At the r²SCAN+U level, MnO in Iba2 shows a mass density of 4.23 g/cm3 and an energy above the convex hull of competing phases of 61 meV atom⁻¹. Experiment gives MnO (cubic, Fm-3m) a density of 5.37 g/cm³ (298 K).

At the r²SCAN+rVV10 level, CsZnFeTe3 in Ama2 shows a mass density of 5.21 g/cm3, an energy above the convex hull of competing phases of 45 meV atom⁻¹ and a cohesion energy of 3.06 eV per atom.

According to r²SCAN+rVV10, NaTlCa2S4 in Cmmm has a mass density of 4.03 g/cm3, an energy above the convex hull of competing phases of 17 meV atom⁻¹ and a cohesion energy of 4.10 eV per atom.

According to DFT-r2SCAN, CaCu2S2 in Pnnm has a mass density of 4.25 g/cm3, an energy above the convex hull of competing phases of 50 meV atom⁻¹ and a cohesion energy of 4.22 eV per atom.

At the r²SCAN+rVV10 level, Cs3Ag3P2 in R-3m shows a mass density of 5.30 g/cm3, an energy above the convex hull of competing phases of -41 meV atom⁻¹ and a cohesion energy of 2.78 eV per atom.

According to r²SCAN+rVV10, GaSi6P in I-4 has a mass density of 2.80 g/cm3, an energy above the convex hull of competing phases of 113 meV atom⁻¹ and a cohesion energy of 4.45 eV per atom.

At the DFT-r2SCAN level, RbAuSe in Pmma shows a mass density of 6.16 g/cm3, an energy above the convex hull of competing phases of 9 meV atom⁻¹ and a cohesion energy of 3.08 eV per atom.

At the DFT-PBEsol level, cubic RuTe2 shows a mass density of 9.13 g/cm3 and a density of states at the Fermi energy of 0.04 per eV per atom. Experiment gives RuTe2 (Pa-3) a density of 9.066 g/cm³ (pyrite).

At the DFT-r2SCAN level, Nb2VCoP2 in Pmc21 shows a mass density of 7.44 g/cm3, an energy above the convex hull of competing phases of 55 meV atom⁻¹, a cohesion energy of 5.72 eV per atom and a density of states at the Fermi energy of 0.54 per eV per atom.

At the DFT-PBE level, monoclinic BiSbO4 shows a mass density of 7.88 g/cm3, an energy above the convex hull of competing phases of -74 meV atom⁻¹ and a cohesion energy of 4.28 eV per atom.

At the DFT-r2SCAN level, Cu2Mn2OTe2 in I4/mmm shows a mass density of 6.58 g/cm3 and a cohesion energy of 3.71 eV per atom.

At the r²SCAN+rVV10 level, Ba3In2S5Cl2 in I4/mmm shows a mass density of 4.34 g/cm3, an energy above the convex hull of competing phases of 144 meV atom⁻¹ and a cohesion energy of 4.31 eV per atom.

According to DFT-r2SCAN, Cs2NiBr6 in Fm-3m has a mass density of 4.39 g/cm3, an energy above the convex hull of competing phases of 49 meV atom⁻¹ and a cohesion energy of 2.71 eV per atom.

At the DFT-r2SCAN level, YTl in P4/mmm shows a mass density of 9.06 g/cm3, an energy above the convex hull of competing phases of 26 meV atom⁻¹, a cohesion energy of 3.57 eV per atom and a density of states at the Fermi energy of 0.52 per eV per atom.

At the DFT-PBE level, Mo4Ni3Ga2 in I4/mmm shows a mass density of 9.22 g/cm3, an energy above the convex hull of competing phases of 151 meV atom⁻¹, a cohesion energy of 5.03 eV per atom and a density of states at the Fermi energy of 1.21 per eV per atom.

At the DFT-r2SCAN level, Ni2Sb3Te in P2_1 shows a mass density of 8.11 g/cm3, an energy above the convex hull of competing phases of 41 meV atom⁻¹, a cohesion energy of 3.38 eV per atom and a density of states at the Fermi energy of 0.43 per eV per atom.

According to DFT-r2SCAN, CsFeSe2 in C2 has a mass density of 4.63 g/cm3, an energy above the convex hull of competing phases of 126 meV atom⁻¹ and a cohesion energy of 3.46 eV per atom.

According to DFT-PBE, Mg2TaVIr4 in R-3m has a mass density of 14.39 g/cm3, a cohesion energy of 6.19 eV per atom and a density of states at the Fermi energy of 1.07 per eV per atom.

According to DFT-r2SCAN, TiNi2Be3 in Pmn2_1 has a mass density of 5.42 g/cm3 and a cohesion energy of 4.69 eV per atom.

According to r²SCAN+D4, SbICl8 in Cm has a mass density of 2.81 g/cm3 and an energy above the convex hull of competing phases of 24 meV atom⁻¹. As measured, SbICl8 (tetragonal) has a density of 3 g/cm³ (single crystal, X-ray density, single-crystal X-ray diffraction).

According to DFT-r2SCAN, TlCu2TaS4 in Ama2 has a mass density of 5.65 g/cm3, an energy above the convex hull of competing phases of 0 meV atom⁻¹ and a cohesion energy of 4.47 eV per atom.

At the r²SCAN+U level, Cs2FeO(PO4) in Cc shows a mass density of 3.97 g/cm3 and an energy above the convex hull of competing phases of 4 meV atom⁻¹.

According to DFT-r2SCAN, Li2ZnO2 in Pm has a mass density of 3.20 g/cm3 and a cohesion energy of 3.82 eV per atom.

According to r²SCAN+rVV10, BaBeSi2Te6 in I4/mcm has a mass density of 4.68 g/cm3, an energy above the convex hull of competing phases of 35 meV atom⁻¹ and a cohesion energy of 3.63 eV per atom.